First-principles data

amorphous Se-Te-As-S (36 at.% Te, 19 at.% As and 5 at.% S, balance Se) by r2SCAN+rVV10 (remark: a learned potential made the glass) -> density 4.889 g/cm³, Young's modulus 16.8 GPa, mean coordination 2.26, mean bond length 2.543 Å, formation energy 0.0463 eV/atom
amorphous (Hf₀.₆₇Si₀.₂₇Zr₀.₀₆)O₂ by r2SCAN+rVV10 (remark: a learned potential made the glass) -> density 7.073 g/cm³, Young's modulus 106 GPa, mean coordination of the cations 5.63, mean bond length 2.010 Å, formation energy -3.48 eV/atom
amorphous Si-P-Ba-O (cation ratio Si:P:Ba = 85:9:6) by r2SCAN+rVV10 (remark: a learned potential made the glass) -> density 2.404 g/cm³, Young's modulus 56.5 GPa, mean coordination of the cations 4.13, mean bond length 1.719 Å, formation energy -2.94 eV/atom
amorphous Ba-Hf-Zr-O (cation ratio Ba:Hf:Zr = 50:34:16) by r2SCAN+rVV10 (remark: a learned potential made the glass) -> density 6.508 g/cm³, Young's modulus 64.3 GPa, mean coordination of the cations 6.24, mean bond length 2.448 Å, formation energy -3.46 eV/atom
amorphous As20Ge17Te63 by r2SCAN+rVV10 (remark: a learned potential made the glass) -> density 5.327 g/cm³, Young's modulus 20.1 GPa, mean coordination 2.63, mean bond length 2.654 Å, formation energy 0.0818 eV/atom
amorphous Te-Sb (37 at.% Sb, balance Te) by r2SCAN+rVV10 (remark: a learned potential made the glass) -> density 5.899 g/cm³, Young's modulus 21.8 GPa, mean coordination 2.64, mean bond length 2.899 Å, formation energy 0.00206 eV/atom
amorphous In-W-Ga-O (cation ratio In:W:Ga = 73:16:11) by r2SCAN+rVV10 (remark: a learned potential made the glass) -> density 6.795 g/cm³, Young's modulus 94.0 GPa, mean coordination of the cations 5.44, mean bond length 2.082 Å, formation energy -1.90 eV/atom
amorphous Zr-La-Si-Hf-O (cation ratio Zr:La:Si:Hf = 36:26:26:12) by r2SCAN+rVV10 (remark: a learned potential made the glass) -> density 5.483 g/cm³, Young's modulus 103 GPa, mean coordination of the cations 6.00, mean bond length 2.161 Å, formation energy -3.54 eV/atom
amorphous Ge28Sn6Te45Se21 by r2SCAN+rVV10 (remark: a learned potential made the glass) -> density 5.240 g/cm³, Young's modulus 22.4 GPa, mean coordination 2.70, mean bond length 2.633 Å, formation energy -0.0506 eV/atom
amorphous Se-Sb-As (19 at.% Sb and 9 at.% As, balance Se) by r2SCAN+rVV10 (remark: a learned potential made the glass) -> density 4.789 g/cm³, Young's modulus 17.2 GPa, mean bond length 2.527 Å, formation energy -0.0594 eV/atom
amorphous IWO (In:W = 89:11) by r2SCAN+rVV10 (remark: a learned potential made the glass) -> density 6.985 g/cm³, Young's modulus 98.6 GPa, mean coordination of the cations 5.61, mean bond length 2.127 Å, formation energy -1.86 eV/atom
amorphous Al-Mg-O (cation ratio Al:Mg = 91:9) by r2SCAN+rVV10 (remark: a learned potential made the glass) -> density 3.172 g/cm³, Young's modulus 155 GPa, mean coordination of the cations 4.59, mean bond length 1.829 Å, formation energy -3.20 eV/atom
amorphous Ta-Hf-La-Al-O (cation ratio Ta:Hf:La:Al = 33:31:30:6) by r2SCAN+rVV10 (remark: a learned potential made the glass) -> density 7.688 g/cm³, Young's modulus 104 GPa, mean coordination of the cations 6.35, mean bond length 2.192 Å, formation energy -3.50 eV/atom
amorphous Ag11Se89 by r2SCAN+rVV10 (remark: a learned potential made the glass) -> density 4.870 g/cm³, Young's modulus 17.9 GPa, mean coordination 2.57, mean bond length 2.481 Å, formation energy 0.0841 eV/atom
amorphous La50Si50 oxide by a learned potential -> density 4.556 g/cm³, number density 67.67 atoms/nm³, mean coordination of the cations 5.693
amorphous W₅Zn₃N₂ by DFT-r2SCAN (remark: a learned potential made the glass) -> density 13.29 g/cm³, mean coordination 10.1, mean bond length 2.692 Å, formation energy 0.199 eV/atom
amorphous In68Al32 oxide by r2SCAN+rVV10 (remark: a learned potential made the glass) -> density 5.795 g/cm³, Young's modulus 110 GPa, mean coordination of the cations 5.22, mean bond length 2.050 Å, formation energy -2.23 eV/atom
amorphous ITO (In:Sn = 64:36) by r2SCAN+rVV10 (remark: a learned potential made the glass) -> density 6.727 g/cm³, Young's modulus 119 GPa, mean coordination of the cations 5.70, mean bond length 2.122 Å, formation energy -1.77 eV/atom
amorphous Fe57B22Co21 by DFT-r2SCAN (remark: a learned potential made the glass) -> density 7.556 g/cm³, mean coordination 12.2, mean bond length 2.449 Å, formation energy 0.0110 eV/atom
amorphous Sb15Ge12Se63.5Te9.5 by a learned potential -> density 4.673 g/cm³, number density 31.53 atoms/nm³
amorphous Si-La-O (cation ratio Si:La = 74:26) by a learned potential -> density 3.324 g/cm³, number density 66.20 atoms/nm³, mean coordination of the cations 4.724
amorphous Si-P-Ca-O (cation ratio Si:P:Ca = 71:17:12) by r2SCAN+rVV10 (remark: a learned potential made the glass) -> density 2.354 g/cm³, Young's modulus 55.1 GPa, mean coordination of the cations 4.17, mean bond length 1.717 Å, formation energy -2.89 eV/atom
amorphous (Zr₀.₈₁Hf₀.₁₄Si₀.₀₅)O₂ by r2SCAN+rVV10 (remark: a learned potential made the glass) -> density 6.062 g/cm³, Young's modulus 148 GPa, mean coordination of the cations 6.61, mean bond length 2.122 Å, formation energy -3.64 eV/atom
amorphous Si₂₇.₃B₁₄.₇O₂₀.₃N₃₇.₇ by r2SCAN+rVV10 (remark: a learned potential made the glass) -> density 2.563 g/cm³, Young's modulus 153 GPa, mean coordination of the cations 3.63, mean bond length 1.631 Å, formation energy -1.55 eV/atom
amorphous Fe56B24Zr20 by DFT-r2SCAN (remark: a learned potential made the glass) -> density 7.011 g/cm³, mean coordination 11.8, mean bond length 2.579 Å, formation energy -0.0794 eV/atom
amorphous Ge22Te59Se19 by r2SCAN+rVV10 (remark: a learned potential made the glass) -> density 5.151 g/cm³, Young's modulus 19.3 GPa, mean coordination 2.53, mean bond length 2.620 Å, formation energy 0.00173 eV/atom
amorphous Bi-Ti-Hf-O (cation ratio Bi:Ti:Hf = 62:24:14) by r2SCAN+rVV10 (remark: a learned potential made the glass) -> density 7.787 g/cm³, Young's modulus 64.4 GPa, mean coordination of the cations 5.44, mean bond length 2.176 Å, formation energy -2.22 eV/atom
amorphous Se-As-Ge-Te (27 at.% As, 25 at.% Ge and 18 at.% Te, balance Se) by r2SCAN+rVV10 (remark: a learned potential made the glass) -> density 4.806 g/cm³, Young's modulus 21.6 GPa, mean coordination 2.75, mean bond length 2.492 Å, formation energy -0.0342 eV/atom
amorphous Hf-La-O (cation ratio Hf:La = 91:9) by r2SCAN+rVV10 (remark: a learned potential made the glass) -> density 9.169 g/cm³, Young's modulus 146 GPa, mean coordination of the cations 6.53, mean bond length 2.150 Å, formation energy -3.75 eV/atom
amorphous Al-Mg-Ti-O (cation ratio Al:Mg:Ti = 57:35:8) by r2SCAN+rVV10 (remark: a learned potential made the glass) -> density 3.124 g/cm³, Young's modulus 126 GPa, mean coordination of the cations 4.61, mean bond length 1.891 Å, formation energy -3.14 eV/atom
amorphous In-W-Mg-O (cation ratio In:W:Mg = 71:16:13) by r2SCAN+rVV10 (remark: a learned potential made the glass) -> density 6.693 g/cm³, Young's modulus 96.8 GPa, mean coordination of the cations 5.56, mean bond length 2.100 Å, formation energy -2.02 eV/atom
amorphous Al-Ta-Hf-O (cation ratio Al:Ta:Hf = 44:39:17) by r2SCAN+rVV10 (remark: a learned potential made the glass) -> density 6.611 g/cm³, Young's modulus 128 GPa, mean coordination of the cations 5.39, mean bond length 1.945 Å, formation energy -3.21 eV/atom